DFT results

Formula & System & Functional & Remark & Result \\
\hline
Al(C₂H₅)F₂(ads) → Al(C₂H₅)F(ads) + F(ads) on Al-terminated RuAl(100) & - & rev-vdW-DF2 & - & Al-F bond length in the transition state (breaking bond) 3.35 Å; imaginary frequency of the transition state (magnitude, rigid slab) 79 cm-1; Bader charge on the adsorbate in the transition state (net) -0.64 e; ZPE correction to the forward barrier -0.02 eV \\
O vacancy near the SiO₂/polar-GaN interfaces & 4.4 Å into the amorphous SiO2 from interface 1, the Ga face, (0001), of GaN against SiO2, at a site bonded to 2 Si & DFT (r2SCAN) & one site in one model; one charge is only metastable; the defect moves or rebonds away from this site; not converged with the cell's size; the same calculation in HSE06 missed its lab check & +2/0 CTL relative to the GaN VBM 3.14 eV \\
wurtzite AlN & aluminum-site carbon (C_Al), charge 0, spin 1/2, about Cs symmetry, nucleus: Al with 4 N at 1.85 to 1.99 Å, 3.06 Å from the atom with the most spin, mean of 2 alike & hybrid DFT (HSE06) & the isotropic part lacks core polarization & ²⁷Al principal hyperfine constant A_ii (smallest in magnitude) 13.1 MHz; intermediate-magnitude principal value of the ²⁷Al hyperfine tensor 13.6 MHz; ²⁷Al principal hyperfine constant A_ii (largest in magnitude) 17.6 MHz \\
amorphous In-Ga-Zn-O (In:Ga:Zn = 2:1:1) & O atom (bonded to 3 In and 1 Zn; 3.79 Å from the defect) at interstitial H (charge +1; as a hydroxyl; nearest metals In at 2.6 Å, In at 2.8 Å, In at 2.8 Å, In at 3.0 Å and Ga at 3.1 Å) & DFT (r2SCAN) & such values missed their lab check; a learned potential made the glass & C_Q(¹⁷O) 1.68 MHz; EFG tensor asymmetry 0.72 \\
O/TiN(100) with 1.4 O atoms nm⁻² adsorbed on the originally clean surface & reaction H2O(g) → O(surface) + H2(g), 0.71 nm² cell & RPBE//r2SCAN+rVV10 & not checked against measurements; a rebuilt layer, which a real surface needn't reach & avg. reaction energy, zero to current coverage -0.53 eV \\
hydrogenated amorphous silicon-carbon alloy (a-SiC:H) with 42 at.% H (model composition Si₄₀C₄₄H₆₀) & reaction Si-H + H2 → Si-H + H2 of one molecule with one Si-H bond, at one 1.5 Å bond picked for a low product, with the attacked Si bonded to 1 H and 3 C, and the leaving H to 1 Si & PBE0-D3(BJ) on r2SCAN+rVV10 geometries & the same calculation in r2SCAN+rVV10 missed its lab check on reaction energies; the glass is a bond-switching model; an exchange, so it measures only a rearrangement of the glass & ΔE_rxn (vs. free molecule + empty glass, by-product removed to the gas phase, negative = favourable) 0.00 eV \\
surface reaction Ru(cyclo[CH₂CHCHCHCHCH])(C₆H₆)_ads → Ru(C₆H₆)_ads + cyclo[CH₂CHCHCHCHCH]_ads on Ru(101̄5) & - & optB88-vdW//rev-vdW-DF2 & this method puts whole depositions too far uphill & surface reaction energy ΔE, each adsorbate in its own cell -0.54 eV \\
free pair of neutral helium and gallium atoms & lowest electronic state found, classical scattering by the repulsive part of the potential, by centre-of-mass energy & scalar-relativistic MP2 & not checked against measurements & momentum transfer cross-section σ_mt at a collision energy of 100 eV 1.31 Å²; momentum transfer cross-section σ_mt at a collision energy of 300 eV 0.610 Å²; momentum transfer cross-section σ_mt at a collision energy of 1000 eV 0.234 Å²; momentum transfer cross-section σ_mt at a collision energy of 3000 eV 0.0851 Å² \\
free pair of neutral silicon and chromium atoms & lowest electronic state found, relative to the separate atoms & scalar-relativistic MP2 & not checked against measurements & V(r = 0.45 Å) 956.0 eV; V(r = 0.5 Å) 709.7 eV; V(r = 0.6 Å) 418.5 eV; V(r = 0.8 Å) 169.4 eV; V(r = 0.9 Å) 102.6 eV; V(r = 1 Å) 62.65 eV \\
polar orthorhombic Hf₀.₅Zr₀.₅O₂ whose cation sites are 3.12% La and 3.12% Al, with 1.56% of the O sites vacant to compensate & stress-free, one quasi-random Hf15Zr15LaAlO63 cell & hybrid DFT (HSE06) & not checked against measurements & unit-cell dimension a 5.256 Å; cell length b 5.038 Å; unit-cell edge c 5.093 Å \\
gaseous GeCl3(OEt) & name: trichloro(ethoxy)germane & binary-encounter-Bethe (BEB) theory on Hartree-Fock orbitals with an ωB97M-V threshold & not checked against measurements & k_ion (Maxwellian electrons, k_BT = 2 eV) 1.9e-16 m³/s; k_ion (Maxwellian electrons, k_BT = 3 eV) 2.1e-15 m³/s; k_ion (Maxwellian electrons, k_BT = 5 eV) 1.8e-14 m³/s; k_ion (Maxwellian electrons, k_BT = 10 eV) 1.1e-13 m³/s \\
initially bare MgO(100) surface at HCl coverage of 2.8 nm⁻² & removal of one surface atom as H2O(g), 1.41 nm² cell & rev-vdW-DF2//r2SCAN+rVV10 & not checked against measurements; a rebuilt layer, which a real surface needn't reach; an upper bound & lowest-energy removal cost among the sites examined, any ligands taken off the surface 1.65 eV \\